Calculated properties

amorphous InGaZnO4 (cooled at 3 K/ps), Ga atom (with a share of the trapped electrons; neighbours O at 1.83, 1.84 and 1.93 Å; nearest metal Ga at 2.35 Å; 1.66 Å from the defect) at an O vacancy holding one H (charge -1; as H on metal; the missing O was bonded to 3 Ga; nearest metals Ga at 1.7 Å, Ga at 2.0 Å, Ga at 2.2 Å, Ga at 3.0 Å and Zn at 3.3 Å) by LAK on r2SCAN geometries (remark: such values missed their lab check; a learned potential made the glass; metals trap two of the electrons, and in HSE06 such forms are almost never as stable as charge +1) → C_Q (e²qQ/h) of ⁷¹Ga 19.2 MHz, asymmetry ηQ of the quadrupole coupling tensor 0.77
zb-GaN:Be,Ti with Be on 4.17% and Ti on 4.17% of cation sites, no applied stress, one SQS realization with cell contents Ga44Be2Ti2N48 by LDA (remark: not checked against measurements) → energy relative to the wurtzite phase 18.5 meV per formula unit
ferroelectric orthorhombic HfO2, F_O-F_O, charge -1, spin 1/2, on the O site with 3 Hf at a mean 2.10 Å and the O site with 4 Hf at a mean 2.18 Å, about C1 symmetry, nucleus: Hf with 6 O at 2.09 to 2.26 Å, 3.19 Å from the atom with the most spin by r2SCAN on HSE06 geometries (remark: this charge is never the stable one; the electron may be partly the host's own) → spin-up minus spin-down electron count in the atom's Voronoi cell 0.177 electrons
zinc-blende GaP (F-43m), Sn on P's site, net spin 2 μB at charge +1 and 1 μB at charge 0 by HSE06 (remark: the spin is unsure; such energies were too low in their lab check) → vertical emission energy for radiative electron capture at charge state +1 1.79 eV, vertical photoionisation energy for electron release from charge state 0 2.20 eV, Eem for hole capture at q = 0 (vertical, if radiative) 0.05 eV, optical ionization energy (vertical) for hole detrapping from charge +1 0.47 eV
low quartz (SiO2), H_i-Ge_Si, M_tot = 1 μ_B at q = 0, M_tot = 0 μ_B at q = -1 by DD-r2SCAN (remark: it has rearranged away from the named sites; one charge is never the lowest (negative U)) → acceptor ionization energy (0/-1) 6.39 eV, E_CBM - E(0/-1) 4.19 eV
Ge-Si oxidation in Ge(SiH3)2(OH)-SiH3 (cluster model for SiGe) by peroxyethanoic acid with added HF, aqueous, 3 more explicit waters, c(etchant) = 1 mol/L, etchant preassembled, oxidation in one step by ωB97M-V/C-PCM//B3LYP-D4 (remark: this method missed its lab check; ωB97M-V's barriers for Ge and SiGe are far above those from measured etch rates) → Gibbs free energy barrier at 25 °C (largest rise from the reactants or any preceding minimum, including off-path minima) 72.9 kJ/mol, base-10 logarithm of the per-bond Eyring rate in s⁻¹ at 25 °C and a pre-associated etchant concentration of 1 mol L⁻¹ 0.0
dissociation step O2(a) → 2 O(a) over Ru(0001) with an adlayer of 5.9 CH3 per nm², lateral cell area: 1.02 nm² by r2SCAN+rVV10//rev-vdW-DF2 (remark: the same calculation in rev-vdW-DF2 missed its lab check on clean surfaces' barriers; an adsorbed state may be short-lived) → activation barrier relative to the adsorbed reactant 0.11 eV
a Se vacancy with added H near the interface of amorphous Al2O3 on monolayer WSe2, 1.6 Å into the monolayer WSe2 from interface 1 by HSE06+D3(BJ) (remark: one site in one model; the passivant doesn't stay bonded at the defect; the defect moves or rebonds away from this site; its depth differs with its charge; this method missed its lab check) → isotropic HFCC (183W) of the atom with the largest spin population, charge state 0 -16.1 MHz
β-Si3N4, point defect C_i, q = -2, without phonon-carrier scattering, orientational average by HSE06 (partly with r2SCAN force constants) + T-matrix and Boltzmann transport (remark: the same calculation in r2SCAN missed its lab check on dopants that give free carriers; the defect's scattering is probably a little low; rough, as it's largely extrapolated to long waves; this method makes the pure crystal's conductivity far too high) → phononic thermal conductivity at 300 K with 1 × 10²¹ defects per cubic centimetre 30.3 W/m·K
adsorbate-free Co(0001), C atom (in CH3; bonded to 3 H, and to 3 Co of the surface) of the adsorbed product of the step OMe* → O* + CH3* (earlier: OMe is adsorbed alone), adsorption density 1.19 nm⁻² by r2SCAN+rVV10 (remark: the product may have lower forms) → shortest C–H bond length 1.10 angstrom, longest C–H bond length 1.11 angstrom, shortest C–Co_surf bond distance 2.14 angstrom, max. C-Co bond length (adsorbate-substrate) 2.25 angstrom, height h above the top non-H atom of the adsorbate-free slab 1.7 angstrom
Al2SiO5/GaN(0001) interface with a nearby nitrogen vacancy, 4.1 Å into the GaN from interface 1, the Ga face, (0001), of GaN against Al2SiO5, at a site bonded to 4 Ga, Fermi level at the VBM of GaN, against N2 molecules by HISS (remark: one site in one model; not checked against measurements) → defect formation energy in charge state +3 -0.53 eV, defect formation energy in charge state +2 0.31 eV, defect formation energy in charge state +1 1.12 eV, defect formation energy in charge state 0 4.61 eV, defect formation energy in charge state -1 8.18 eV
the product complex of the gas-phase ligand exchange SnCl4 + Al(N(CH3)2)3 → Sn(N(CH3)2)Cl3 + Al(N(CH3)2)2Cl, singlet by ωB97X-D3(BJ) → r_Sn–Cl (bond cleaved in the reaction) 4.11 angstrom, Mayer bond order of the Sn–Cl bond broken in the reaction 0.00, r_Al–N (bond cleaved in the reaction) 1.94 angstrom, Mayer bond order of the Al–N bond broken in the reaction 0.67, d(Sn–N) for the bond formed by the reaction 2.18 angstrom, Mayer bond order for the tin–nitrogen bond established in the course of the reaction 0.58
rearranged form of bare β-Ga2O3(010), then modified (O replaced by 2 Cl: 2.9 per nm²), recoil ejection of Cl from the surface, kick along the outward normal to the Cl atom, which has 1 Cl-Ga bond to the surface and is outermost, 1.37 nm² cell at 0 K, one trajectory after a recoil of 5.041 eV by r2SCAN molecular dynamics → surface-normal KE of Cl (t = 10.12 fs) 4.19 eV, surface-normal KE of Cl (t = 22.29 fs) 2.80 eV, surface-normal KE of Cl (t = 37.25 fs) 1.62 eV, surface-normal KE of Cl (t = 55.08 fs) 0.90 eV, surface-normal KE of Cl (t = 82.08 fs) 0.47 eV, surface-normal KE of Cl (t = 118.08 fs) 0.30 eV
monoclinic ZrO2 (P2_1/c, No. 14), Ta_Zr-N_O, charge -1, spin 1/2, on the O site with 4 Zr at a mean 2.21 Å, about C1 symmetry, nucleus: Zr with 6 O at 2.08 to 2.29 Å and 1 N at 2.12 Å, 3.93 Å from the atom with the most spin by DD-PBE0 on HSE06 geometries (remark: hardly checked against measurements for such a metal; the isotropic part lacks core polarization) → ⁹¹Zr dipolar hyperfine term T (A∥ = a_iso + 2T) -1.14 MHz
tetragonal (P42/nmc) HfO2 with Al on 3.12% of the cation sites and H on 1.56% of the anion sites, stress-free, one quasi-random Hf31AlO63H cell by r2SCAN (remark: not checked against measurements; the tetragonal cell is distorted, and is tetragonal only on average) → calculated band-gap energy (counting any defect levels) 4.93 eV
O vacancy near the interface of amorphous SiO2 on monolayer MoS2, z = 5.1 Å into a-SiO2 (z = 0 at interface 1), bonding neighbors: 2 Si by HSE06+D3(BJ) (remark: one site in one model; one charge is only metastable; this method missed its lab check; includes rebonding) → configuration coordinate displacement ΔQ for the +1/0 transition 8.6 amu^½ Å
ZnO (P63mc) with H on 1.39% of the O sites (5.9×10²⁰ cm⁻³), periodic array of neutral dopants, at the undoped r2SCAN lattice, no spin-orbit coupling by TASK on r2SCAN geometries (remark: not checked against measurements) → number of conduction-band electrons per donor 1
Ni at the grain boundary of a Σ13 (431)[-111] symmetric tilt bicrystal of bcc Mo, substitutional at Mo site, 3.95 solute atoms/nm² by r2SCAN → minimum Ni-Mo internuclear distance 2.37 angstrom, shortest Ni-Ni contact 2.73 angstrom, Bader charge qB of the Ni impurity -0.63 e, normal expansion relative to the clean grain boundary -0.23 angstrom
3/4-ML Cl-covered GaN(0001) (ML = one Cl per top Ga), reaction Ga* + Cl* + HNMe2(g) → Ga(NMe2)* + HCl(g) at a top Ga atom (originally bonded to 3 N and 2 Cl), A = 1.05 nm² per surface cell by HSE06-D3(BJ)//r2SCAN+rVV10 (remark: not checked against measurements; the polar slab has an unscreened field) → reaction energy of the ligand uptake step 1.27 eV
wurtzite AlN, Ti_Al-Sc_Al, charge -1, spin 1, about Cs symmetry, nucleus: Ti with 4 N at 2.03 to 2.22 Å, part of the defect and with the most spin by HSE06 (remark: transition-metal guests' couplings missed their lab check; the orbital term is left out, and may be large) → dipolar hyperfine constant T for ⁴⁷Ti (A∥ = a_iso + 2T) -4.85 MHz
lone Ni ad-atom on Rh(110) by PBEsol → shortest distance to an Rh atom at the most stable adsorption site 2.38 angstrom, perpendicular height over the clean surface's highest atom, in the most favorable site 1.09 angstrom, Bader charge at the lowest-energy site 0.10 e, magnitude of the Hirshfeld atomic spin population N↑ − N↓ of the adatom at the minimum-energy site 0.00 μB
gaseous Rh(Me-amd)(C2H4)2, name: (N,N'-dimethylacetamidinato)bis(ethylene)rhodium by G0W0@ωB97X-D3(BJ)//ωB97X-D3(BJ) (remark: not checked against measurements) → binding energy of occupied level 19 counted down from the HOMO, degenerate levels counted once 16.1 eV, binding energy of occupied level 20 counted down from the HOMO, degenerate levels counted once 16.1 eV, binding energy of occupied level 21 counted down from the HOMO, degenerate levels counted once 16.2 eV, binding energy of occupied level 22 counted down from the HOMO, degenerate levels counted once 17.2 eV, binding energy of occupied level 23 counted down from the HOMO, degenerate levels counted once 18.8 eV, binding energy of occupied level 24 counted down from the HOMO, degenerate levels counted once 19.2 eV
amorphous La2Si2O7, reaction Si-O + HCl → Si-Cl + H-O of one molecule with one Si-O bond, mean over 2 typical bonds by PBE0-D3(BJ) on r2SCAN+rVV10 geometries (remark: the same calculation in r2SCAN+rVV10 missed its lab check on reaction energies; a learned potential made the glass; the search is unsure in glasses with a metal; many such bonds gave no path; at some sites it includes a lasting rearrangement of the glass) → energy of reaction from the separated gas molecule and glass, negative when energetically favored 1.94 eV
amorphous indium zinc oxide with an atomic In:Zn ratio of 1:2, O atom (bonded to 2 In and 1 Zn; 3.58 Å from the defect) at interstitial H (charge -1; as H on metal; nearest metals Zn at 1.7 Å, Zn at 2.0 Å, In at 2.0 Å, In at 2.8 Å and Zn at 3.3 Å) by HSE06 on r2SCAN geometries (remark: such values missed their lab check; a learned potential made the glass; it may ionize in a larger cell; usually not the lowest form at this charge) → NQCC C_Q for ¹⁷O 4.72 MHz
4H-SiC, C_i-Mg_Si, energetically preferred configuration in each charge state by r2SCAN (remark: not checked against measurements) → algebraically smallest eigenvalue of Pij, the elastic dipole tensor, in the 0 charge state (positive if the crystal expands) 14.6 eV, intermediate eigenvalue of the elastic dipole tensor in charge state 0 (positive for lattice expansion) 22.4 eV, highest principal component of the elastic dipole tensor, P_max (charge state 0, positive for expansion of the host) 37.3 eV
C on O's site with added H near the interface of amorphous HfO2 on amorphous InGaZn4O7, 0.2 Å into the amorphous HfO2 from interface 1 by HSE06 (remark: one site in one model; its depth differs with its charge) → net spin magnetic moment in charge state 0 1 μB, Hirshfeld spin moment of the C atom carrying the most spin, charge state 0 0.52 μB
sphalerite-type CdTe, Va_Te-Va_Te, energetically preferred configuration in each charge state by r2SCAN (remark: not checked against measurements) → relaxation volume for q = +2, EF at the VBM 22.8 Å3, defect relaxation volume in charge state +2 at EF = E_CBM 48.3 Å3, min. slope of formation energy vs. (001) biaxial tensile strain across orientational variants of the defect, q = +2, EF = VBM -46 meV/%, biaxial strain coefficient of the defect formation energy ((001) plane, tensile positive), highest value over all orientations, charge state +2, Fermi energy at the valence-band edge -33 meV/%, dE_f/dε for uniaxial stress ∥ [110] (ε > 0 in tension, q = +2, EF = E_VBM, min. over orientations) -33 meV/%, formation energy change per unit tensile strain under [110] uniaxial stress, highest value over orientations, q = +2, EF at the valence band maximum -10 meV/%
gallium and vanadium co-doped ZrO2, monoclinic P21/c polymorph, 3.12% and 3.12% of cation sites respectively, no applied stress, one SQS realization with cell contents Zr30GaVO64 by PBEsol (remark: not checked against measurements) → direction-averaged optical permittivity 5.41
zinc blende ZnS (F-43m, No. 216), point defect Au_Zn, M_tot = 1 μ_B at q = 0, M_tot = 0 μ_B at q = -1 by HSE06 → acceptor ionization energy (0/-1) 1.00 eV, E_CBM - E(0/-1) 2.38 eV; vs lab value: ZnS (phase not stated): defect level above the valence band = 1200 meV (for Au, acceptor)
InAl3P4 (P-43m, No. 215), point defect Ni_In, alloy with ordered site occupancies by DD-RSH-CAM (remark: this method missed its lab check on levels) → zero-phonon line for electron capture in charge state 0 2.25 eV, lattice relaxation energy for electron capture by the 0 charge state 0.19 eV, average phonon energy for electron capture in charge state 0 39 meV, lower bound to the Huang-Rhys S factor for electron capture at a centre in charge state 0 4.8, classical electron capture barrier for charge state 0 5.77 eV, emission peak energy for radiative electron capture in charge state 0 2.07 eV
t-phase (P42/nmc) ZrO2 with Y and Ge dopants on 12.5% and 6.25% of the cation sites and compensating vacancies on 3.12% of the O sublattice, no applied stress, one SQS realization with cell contents Zr26Y4Ge2O62 by r2SCAN+rVV10 → mean bond length at Zr sites 2.154 angstrom
Si–Ge oxidation reaction between ClO⁻ and the Si(OH)3–GeH3 molecular cluster model of SiGe in aqueous solution, one-step oxidation, [etchant] = 1 M, 3 extra explicit H2O by r2SCAN-D4/SMD//B3LYP-D4 (remark: this method missed its lab check; only the oxidant's O transfer was searched, and its Cl transfer may be much faster; ωB97M-V's barriers for Ge and SiGe are far above those from measured etch rates) → free energy of activation ΔG_act (25 °C, max. rise from reactants or any prior minimum) 33.8 kJ/mol, common logarithm of the transition-state theory (TST) rate per bond per second in 1 molar etchant at 25 °C 6.9